diamond cubic Si, substitutional As complexed with substitutional Zn, charge +1, spin 1, about C3v symmetry, nucleus: Si with 3 Si at 2.33 to 2.35 Å and 1 Zn at 2.44 Å, 2.44 Å from the atom with the most spin, mean of 3 alike
functional: r²SCAN on HSE06 geometries
remark: the ground state is unsure; probably depends on the cell's size; the isotropic part lacks core polarization
isotropic hyperfine constant a(²⁹Si): -27.2 MHz
²⁹Si anisotropic HFCC A_aniso (A∥ = A_iso + 2A_aniso): -10.5 MHz